Computed values

GGA-PBE predicts that ordered In0.5Ga0.5As(100) surface [No. 31] (d_slab = 6.2 Å) has an ionization energy of 4.92 eV.
GGA-PBEsol gives the (010) surface of CdZn2O3 [Imm2] (10.0 Å film) a γ_surf of 0.97 J m⁻².